Computed values

Zr3Pd2Zn7 (C2/m), neutral V_Pd, 36-atom cell / HISS / near-Fermi-level density of states (DOS, window half-width ≈ 0.4 eV): 0.595 states/eV per atom
Li2PbSnS2Se2 (P2) / r²SCAN / cell volume per atom: 24 A^3/atom
TaW5Mo3 (P-1), Nb_Ta, 1 in 4 / GGA-PBEsol / near-Fermi-level density of states (DOS, window half-width ≈ 0.4 eV): 0.458 states/eV per atom
Mo3VS5Se3 (P3m1), neutral S_Mo (site 1 of 3), 36-atom cell / PBEsol+DMFT / maximum long-time d-shell magnetic moment in the paramagnetic phase: 0.505 μB / largest instantaneous d-shell magnetic moment: 1.837 μB
Bi2InSb3Te9 (P3m1) / HSE06+D3(BJ) / computed largest energy gap near the Fermi level: 0.421 eV / computed ε(lowest unoccupied) − ε(highest occupied): 0.421 eV
TiO2, (001) film, about 7 Å thick, with Hf for the outermost Ti / GGA-PBEsol / computed Eg: 2.0 eV
MgMnRhPt(110) (F-43m), 4.3 Å film / HSE / near-Fermi-level density of states (DOS, window half-width ≈ 0.2 eV): 0.359 states/eV per atom / spin polarization near EF: -17.33 % / maximum local spin moment: 4.301 μB
LaCuO3 (Ama2) / r²SCAN (remark: doubtful: two programs disagree under PBEsol) / directionally averaged hole effective mass (harmonic mean): 6.116 mₑ
Sr2CuO3 (Immm) / r²SCAN / near-Fermi-level density of states (DOS, window half-width ≈ 0.4 eV): 0.123 states/eV per atom
ZnVO3 (Cmcm) / HSE / net spin moment: 0.2 μB/atom
MoIrCo3Ni3 (P-4m2), Fe_Ni (next to 4 Co, 4 Ir and 4 Ni), 1 in 12 / r²SCAN (remark: doubtful: it includes the strain energy of another functional's geometry) / ΔE_sub: -0.3 eV
ScAu8Ag2, (100) slab, about 14 Å thick (on the ordered crystal's own axes), with Li for the outermost Ag / HSE / E_vac − EF: 3.5 eV
GeSi3C3Sn (Amm2), (010) surface, 13.8 Å film / HSE / E_vac − EF: 4.9 eV
Cs2TeCl4I2 (I4/mmm), neutral I_Te, 36-atom cell / GGA-PBEsol (remark: doubtful) / M_tot per cell: 0.500 μB / maximum local spin moment: 0.146 μB
Ca2LaTaO6 (R-3), neutral La_Ca, 30-atom cell / optB88-vdW / M_tot per cell: 1 μB / maximum local spin moment: 0.490 μB
CaBiO2I(110) (Cmcm), 20.9 Å film / HSE / mean nearest-neighbour (NN) spacing: 2.454 Å / distance between the top and bottom atomic planes of the slab: 20.02 Å / shortest interatomic distance d_min: 2.141 Å
ordered Pb2SnS0.5Te2.5 (P3m1), I_Te (site 3 of 5), 1 in 20 / r²SCAN (remark: doubtful) / ΔE_sub: 0.1 eV
Sc5SiS5 (C2/m), Lu_Sc (site 1 of 3), 1 in 20 / GGA-PBEsol / near-Fermi-level density of states (DOS, window half-width ≈ 0.4 eV): 0.214 states/eV per atom
Nb5CrMn4(110) (P4/mmm), 8.6 Å film / r²SCAN / surface energy γ: 2.3 J m⁻²
TiAgAl2 (I-4m2), (100) surface, 3.9 Å film / HSE12 / near-Fermi-level density of states (DOS, window half-width ≈ 0.2 eV): 0.619 states/eV per atom
TaNb4Si3 (I4/mcm), (100) surface, 10.0 Å film / r²SCAN / near-Fermi-level density of states (DOS, window half-width ≈ 0.2 eV): 0.741 states/eV per atom
H4CoO2Br2 (C2/m), S substituting for Br, 1 in 6 / HSE / computed ε(lowest unoccupied) − ε(highest occupied): 1.207 eV / M_tot per cell: 6 μB / maximum local spin moment: 2.666 μB
MnSn2O2Cl2 (C2/m) / vdW-DF-cx (remark: not the ground state) / electron effective mass: 0.71 mₑ
ordered Ba0.25Sr0.75Se0.75Te0.25 (Pmmm) / AM05 (remark: doubtful: it includes the strain energy of another functional's geometry) / energy of mixing ΔE_mix (reference states: Ba4Se3Te and Sr4Se3Te, both in space group Pmmm): 7.120 meV/atom